Crystal & Case & Theory & Quadrupole coupling eQVzz/h of ²⁷Al [MHz] & Net spin on the atom (in its Voronoi cell) [electrons] \\
\hline
AlN & pair made of a Si-for-Al substitution and a N vacancy defect (SiAl–VN), charge -3, spin 1/2, about Cs symmetry, nucleus: Al with 3 N at 1.91 to 1.93 Å and 1 Si at 2.33 Å, 2.33 Å from the atom with the most spin, mean of 2 alike & PBEsol on HSE06 geometries & -6.68 & 0.098 \\